Na5Au13 (R3m) | r2SCAN | bulk modulus 83 GPa